{"compound": "In3P2As", "space_group": "P3m1", "system": "(11-20) surface, 8.5 Å film", "method": "HSE06@PBE", "electron affinity χ [eV]": 3.88}